DFT results

[GGA-PBEsol] ruthenium aluminide [Pm-3m], randomly distributed Pt_Ru substitutional defects, 11.8 per 100 lattice sites, or 24% of the Ru sites: minimum interatomic distance r_min for Pt-Pt pairs = 2.94 Å, closest Pt···Ru contact = 2.92 Å, closest Pt···Al contact = 2.55 Å, minimum interatomic distance r_min for Ru-Ru pairs = 2.94 Å, closest Ru···Al contact = 2.50 Å, minimum interatomic distance r_min for Al-Al pairs = 2.79 Å